Simulation summary

Crystal & Space group & Method & Result \\
\hline
C17H8Br2F4O2 & P-1 & r2SCAN+rVV10 & mean Bader atomic volume of carbon 9.3 Å³; mean Bader atomic volume of hydrogen 6.2 Å³; mean Bader atomic volume of oxygen 17.5 Å³; mean Bader atomic volume of bromine 31.9 Å³; mean Bader atomic volume of fluorine 15.8 Å³ \\
V2O2(OH)3 & Cm & r2SCAN+U+rVV10 & mean Bader atomic volume of vanadium 7.5 Å³; mean Bader atomic volume of oxygen 13.2 Å³; mean Bader atomic volume of hydrogen 1.4 Å³ \\
Hf2AuZn16 & R3m & r2SCAN & mean Bader atomic volume of hafnium 16.6 Å³; mean Bader atomic volume of gold 21.4 Å³; mean Bader atomic volume of zinc 14.1 Å³ \\
SrAgAsO4 & Cmcm & r2SCAN & mean Bader atomic volume of silver 20.3 Å³; mean Bader atomic volume of strontium 16.7 Å³; mean Bader atomic volume of arsenic 7.7 Å³; mean Bader atomic volume of oxygen 15.4 Å³ \\
IrTeSe2 & P1 & r2SCAN & mean Bader atomic volume of iridium 19.7 Å³; mean Bader atomic volume of tellurium 28.3 Å³; mean Bader atomic volume of selenium 25.1 Å³ \\
MnCrVSe4 & Cm & r2SCAN & mean Bader atomic volume of manganese 11.6 Å³; mean Bader atomic volume of chromium 11.2 Å³; mean Bader atomic volume of vanadium 11.1 Å³; mean Bader atomic volume of selenium 27.0 Å³ \\
Ca3Ag4Sn7 & C2/m & r2SCAN & mean Bader atomic volume of calcium 15.6 Å³; mean Bader atomic volume of silver 24.7 Å³; mean Bader atomic volume of tin 29.0 Å³ \\
La2AgIn2 & C2/m & r2SCAN & mean Bader atomic volume of lanthanum 26.5 Å³; mean Bader atomic volume of silver 26.9 Å³; mean Bader atomic volume of indium 32.8 Å³ \\
C10H26O6P2Sn & P-1 & r2SCAN+rVV10 & mean Bader atomic volume of tin 12.5 Å³; mean Bader atomic volume of hydrogen 7.2 Å³; mean Bader atomic volume of carbon 9.3 Å³; mean Bader atomic volume of phosphorus 3.7 Å³; mean Bader atomic volume of oxygen 16.1 Å³ \\
Zr2RhIrBi2 & Pm & r2SCAN & mean Bader atomic volume of zirconium 15.3 Å³; mean Bader atomic volume of rhodium 22.7 Å³; mean Bader atomic volume of iridium 25.8 Å³; mean Bader atomic volume of bismuth 26.8 Å³ \\
MgIr2Al & Fm-3m & r2SCAN & mean Bader atomic volume of magnesium 4.5 Å³; mean Bader atomic volume of iridium 23.2 Å³; mean Bader atomic volume of aluminum 4.6 Å³ \\
SrPtBi2 & Cmcm & r2SCAN+rVV10 & mean Bader atomic volume of strontium 21.8 Å³; mean Bader atomic volume of platinum 28.0 Å³; mean Bader atomic volume of bismuth 33.7 Å³ \\
Mg6Ga5N & R-3c & r2SCAN & mean Bader atomic volume of magnesium 6.7 Å³; mean Bader atomic volume of gallium 30.6 Å³; mean Bader atomic volume of nitrogen 22.0 Å³ \\
Mn2ScSe3 & C2/m & r2SCAN & mean Bader atomic volume of manganese 12.5 Å³; mean Bader atomic volume of scandium 11.2 Å³; mean Bader atomic volume of selenium 28.3 Å³ \\
Ba6Au3In & P2_1/m & r2SCAN & mean Bader atomic volume of barium 36.7 Å³; mean Bader atomic volume of gold 50.1 Å³; mean Bader atomic volume of indium 62.4 Å³ \\
Fe4Rh5In & P4/mmm & r2SCAN & mean Bader atomic volume of iron 10.3 Å³; mean Bader atomic volume of rhodium 16.8 Å³; mean Bader atomic volume of indium 15.5 Å³ \\
C36H26Br2N2O8 & P-1 & r2SCAN+rVV10 & mean Bader atomic volume of carbon 9.9 Å³; mean Bader atomic volume of hydrogen 5.4 Å³; mean Bader atomic volume of oxygen 17.4 Å³; mean Bader atomic volume of nitrogen 13.8 Å³; mean Bader atomic volume of bromine 32.7 Å³ \\
Mn2Ga & Pnma & r2SCAN & mean Bader atomic volume of manganese 13.3 Å³; mean Bader atomic volume of gallium 16.6 Å³ \\
Ti4Ir7Sn6 & Im-3m & r2SCAN & mean Bader atomic volume of titanium 11.3 Å³; mean Bader atomic volume of iridium 21.3 Å³; mean Bader atomic volume of tin 17.5 Å³ \\
Ti3PN2 & P6_3/mmc & r2SCAN & mean Bader atomic volume of titanium 8.4 Å³; mean Bader atomic volume of phosphorus 18.7 Å³; mean Bader atomic volume of nitrogen 11.7 Å³ \\
Zr2Rh4Pt2B & I4/mmm & r2SCAN & mean Bader atomic volume of zirconium 12.2 Å³; mean Bader atomic volume of rhodium 16.2 Å³; mean Bader atomic volume of platinum 18.6 Å³; mean Bader atomic volume of boron 5.4 Å³ \\
BaAg2SnSe4 & I222 & r2SCAN+rVV10 & mean Bader atomic volume of silver 22.6 Å³; mean Bader atomic volume of barium 27.6 Å³; mean Bader atomic volume of tin 19.7 Å³; mean Bader atomic volume of selenium 32.4 Å³ \\
CaSnGe & P3m1 & r2SCAN & mean Bader atomic volume of calcium 15.5 Å³; mean Bader atomic volume of tin 34.2 Å³; mean Bader atomic volume of germanium 30.6 Å³ \\
CaYAuTe3 & P2_1/m & r2SCAN+rVV10 & mean Bader atomic volume of calcium 15.0 Å³; mean Bader atomic volume of yttrium 15.9 Å³; mean Bader atomic volume of gold 24.2 Å³; mean Bader atomic volume of tellurium 40.2 Å³ \\